Computed values

compound; case; method; remark; ²⁷Al Fermi contact coupling A_iso [MHz]; ²⁷Al anisotropic hyperfine constant b (A∥ = a + 2b) [MHz]
aluminum nitride; (Ca(Al)–Zn(Al)) defect complex, charge -1, spin 1/2, about Cs symmetry, nucleus: Al with 4 N at 1.88 to 1.90 Å, 3.21 Å from the atom with the most spin; HSE06; the isotropic part lacks core polarization; 0.98; 0.63
corundum (alumina); Ca(Al) defect, charge +2, spin 3/2, about C3 symmetry, nucleus: Al with 6 O at 1.80 to 2.04 Å, 2.0 Å from the atom with the most spin, mean of 3 alike; DD-PBE0 on HSE06 geometries; "the ground state is unsure; the isotropic part lacks core polarization"; -5.55; -0.20